First-principles data

PBE0-D3(BJ)/SMD//B3LYP-D4 with no outer waters predicts that the aqueous conversion of [VO2(H3PO4)(H2O)3]⁺ (distorted octahedral, singlet, ligand bound by 1 phosphoryl O, protonated at phosphoryl O ×3) to [VO(H2PO4)(OH)(H2O)3]⁺ (octahedral, singlet, ligand bound by 1 phosphoryl O, protonated at phosphoryl O ×2) (balanced by liquid water; ligand, in any protonation state: phosphate) (remark: not checked against measurements) has a ΔG° at 25 °C of 2.8 kJ/mol.